Within r2SCAN+rVV10, YBiSe3 (R3m) is found to have a net magnetization of 0.0 μ_B/atom.
Within HSE06, on the structure from r2SCAN+U, of the electrons alone, at long wavelengths, Rb2CoF6 (Fm-3m) is found to have a n (HSE06) of 1.479 and a birefringence at the HSE06 level of 0.000.
manganese(III) bromide (MnBr3) (C2/m) was studied in r²SCAN, where its density ρ equals 4.16 g/cm³, its energy above the lowest-energy combination of other phases equals -27 meV atom⁻¹ and its crystal binding energy relative to isolated atoms equals 2.76 eV per atom.
Within r²SCAN, RbCaAlF6 (F-43m) is found to have a high-frequency dielectric constant ε_∞ (r2SCAN) of 1.98.
Within HSE, Cs4Cu2Cd5Se8 (I222) is found to have a computed minimum direct energy gap of 1.78 eV.
CoRh (P4/nmm) was studied in GGA-PBEsol, where its max. atomic moment equals 1.69 μ_B, its saturation magnetic polarisation J_s equals 0.00 T, its magnitude of the spin polarisation of the Fermi-level density of states equals 0.0 % and its energy change from FM to the most stable non-FM ordering equals -12 meV per magnetic atom.
Within r²SCAN, CaMn2P2 (I4/mmm) is found to have an average volume per atom of 18 Å3/atom.
Within r²SCAN, K3Ta3O6(BO3)2 (P-62m) is found to have a density ρ of 5.54 g/cm³, an energy above the lowest-energy combination of other phases of -17 meV atom⁻¹ and a crystal binding energy relative to isolated atoms of 6.51 eV per atom. As measured, it has a density of 5.61 g/cm³ (single crystal, measured density).
Within r²SCAN, Pd6PtHg2Tl (Cmmm) is found to have a formation energy from the elements of -0.2 eV per atom.
Within r²SCAN, EuZr4S5 (R-3m) (remark: the magnetic order is undecided) is found to have a max. atomic moment of 6.80 μ_B, a saturation magnetic polarisation J_s of 0.44 T, a magnitude of the spin polarisation of the Fermi-level density of states of 8 % and an energy change from FM to the most stable non-FM ordering of 1 meV per magnetic atom.
Within r²SCAN, Rh4B3 (Pnma) is found to have a density ρ of 10.02 g/cm³, an energy above the lowest-energy combination of other phases of 153 meV atom⁻¹, a crystal binding energy relative to isolated atoms of 6.01 eV per atom and a total density of states (TDOS) at E_F of 0.60 per eV per atom.
MnBO3 (R-3) (element: Mn) was studied in PBEsol+U+V (U and V by linear response), where its PBEsol+U+V band gap equals 1.30 eV.
ThCu2 (P6/mmm) was studied in r²SCAN, where its bulk modulus B equals 102 GPa.
Rb2NdScSe4 (R3m) was studied in r2SCAN+rVV10 (remark: 4f levels left out), where its computed bandgap equals 1.9 eV.
Within r2SCAN+U, LaMn7O12 (C2/m) is found to have a density ρ of 5.65 g/cm³, an energy above the lowest-energy combination of other phases of 6 meV atom⁻¹ and a total density of states (TDOS) at E_F of 0.14 per eV per atom.
ZnVS2 (R-3m) was studied in r²SCAN, where its net magnetization equals 0.0 μ_B/atom.